Computed values

* GaFeV₂ [Ama2, orthorhombic], neutral vanadium-on-Ga antisite, 32-atom supercell, referenced to the pure elements: DFT (PBEsol) defect formation energy 0.8 eV
* Cu₂YLaO₄ [P-3m1, trigonal]: MACE-MPA-0 (machine-learned potential) second-order elastic constant C44 20.37 GPa, VRH Poisson's ratio 0.355
* Ta₄HfC₅ [I4/m, tetragonal]: PET-OMat-S (machine-learned potential) (remark: without LO-TO splitting) ω_max(Γ) 638 cm^-1
* La₂SeSTe₄ [Amm2, orthorhombic], free-standing 2D crystal, layer count 1: optB88-vdW (remark: doubtful: it includes the strain energy of another functional's geometry) ΔE_f -1.3 eV per atom
* Zr3PtPd2Al3 [P-62m], (10-10) surface, 6.0 Å film: r2SCAN meta-GGA E_surf 2.0 J/m²
* CuIr₂La₂ [Immm, orthorhombic], (100) face, film 8.6 angstroms in thickness: BEEF-vdW (remark: doubtful) DOS near E_F (about ±0.2 eV) 0.718 states/eV per atom
* AlInCu₂Pt₂Ti₂ [P-4m2, tetragonal], Hf at the Ti position (14-fold site), 1 of 8 replaced: HSE06 hybrid DFT DOS near E_F (about ±0.4 eV) 0.268 states/eV per atom
* SnPd₂ [P-62m, hexagonal], (10-10) face, film 12.8 angstroms in thickness: r2SCAN+SOC DOS near E_F (about ±0.2 eV) 0.300 states/eV per atom